Formula, Case, Functional, Energy of mixing from InSbTe3 and InSbSe3 as such sheets [meV/atom]
InSbTeSe2, two-dimensional structure, DFT (PBEsol), 22.87